Computed values

- hexagonal Pd2Ge: linear response in r2SCAN electron-phonon coupling constant 0.309